At the r²SCAN+SOC level, Hf2TaAg in Ama2, No. 40 (remark: doubtful: it includes the strain energy of another functional's geometry) shows a formation energy from the elements of 0.13 eV/atom.
According to PET-OMat-S (machine-learned potential), FeBi2 in I4/mcm has an elastic constant C44 of 13.38 GPa, a Voigt-Reuss-Hill Poisson ratio ν_VRH of 0.384, an isotropic aggregate VP of 2.879 km s⁻¹, an aggregate shear-wave velocity VS of 1.248 km s⁻¹ and a θD from the mean sound velocity of 146.1 K.
At the DFT-r2SCAN level, a neutral carbon vacancy (site 1 of 3) in monoclinic V6C5 in C2/m, No. 12 (33-atom cell) shows an average DOS within approximately ±0.4 eV of the Fermi level of 0.490 states/eV per atom.
At the DFT-PBEsol level, a neutral F vacancy in MnHfF6 in Fm-3m (32-atom cell) shows a M_tot per cell of 19 μ_B and a largest on-site spin moment of 4.369 μ_B.
According to HSEsol, the (1 1 0) surface plane of Fe4Pt3Ni in P4/mmm, No. 123 (7.5 Å film) (remark: doubtful: the cells may be in different spin or electronic states, so their differences needn't come from the stated change) has a magnetic moment per atom of 1.88 μB per atom.
At the BLYP level, LaYCu4O8 in I-4, No. 82 (remark: doubtful: it includes the strain energy of another functional's geometry) shows a ΔH_mix relative to LaCu2O4 (I41/a) and YCu2O4 (I41/a) of 2.421 meV/atom.
According to DFT-HSE06, a neutral phosphorus vacancy in a sheet of CaPS3 (40-atom cell, from the pure elements) (remark: doubtful: it includes the strain energy of another functional's geometry) has a formation enthalpy of 4.32 eV.
According to Stillinger-Weber (force field), Cd3HgSeS3 in Amm2, No. 38 has a V/N of 25.6 Å³/atom.
According to DFT-r2SCAN, Cu2SiSe3 in Cmc21, No. 36 has a calculated smallest direct gap of 0.989 eV.
At the DFT-PBEsol level, a phosphorus-for-nitrogen substitution in Ti7GaN2 in Fm-3m, No. 225 (1 in 8) (remark: doubtful: the average over energy may be far from the value at the Fermi level itself, and can even change the other way) shows an average DOS within approximately ±0.4 eV of the Fermi level of 0.883 states/eV per atom.
At the r²SCAN+rVV10 level, the (1 1 0) surface plane of YScRuAg in P4mm, No. 99 (4.7 Å film) shows an E_vac − EF of 3.49 eV.
At the GAM level, a zinc-for-nickel substitution in BaTiNiP2 in I-4m2, No. 119 (1 in 5) shows a calculated energy gap between occupied and unoccupied states of 0.000 eV.